{"formula": "LaPdAl", "sg": "P-6m2", "xc": "optB88-vdW", "heat of formation [eV atom⁻¹]": -0.75}
{"formula": "tetragonal CoFe2LuC", "sg": "P4/mmm, #123", "case": "lattice fixed to that of ScFe2CoC", "xc": "HSE06", "remark": "doubtful: a control may not isolate what it is meant to, or may not be quite as described", "net magnetization [μB/atom]": 1.23}
{"formula": "orthorhombic PF3 (phosphorus trifluoride)", "sg": "Ama2, #40", "case": "external pressure of 4 GPa", "xc": "GW (G₀W₀@r2SCAN)", "theoretical energy gap [eV]": 9.83}
{"formula": "monoclinic C5OsSe5", "sg": "C2/c, #15", "xc": "r2SCAN0", "theoretical min. direct gap [eV]": 2.700}
{"formula": "trigonal HgPbSe2", "sg": "P3m1, #156", "xc": "r2SCAN-L", "conduction-band effective mass [m0]": 0.17}
{"formula": "orthorhombic AuLaOS", "sg": "Cmme, #67", "xc": "r2SCAN", "heat of formation [eV atom⁻¹]": -2.25}
{"formula": "rhombohedral GeCrF6", "sg": "R-3m, #166", "case": "lattice fixed to that of GeWF6", "xc": "r2SCAN", "DOS near E_F (about ±0.2 eV) [states/eV per atom]": 0.341, "DOS spin polarization near E_F [%]": 100, "largest local spin magnetic moment μ_spin [μB]": 3.725}
{"formula": "triclinic Pt3PdSi4", "sg": "P-1, #2", "case": "uniaxial strain ε = -1.5% along [100]", "xc": "vdW-DF3-opt1", "theoretical energy gap [eV]": 0.00}